First-principles data

compound & symmetry & functional & calculated VBM–CBM gap [eV] \\
\hline
Ba2TiSnO6 & Fm-3m & HSE06 & 4.8 \\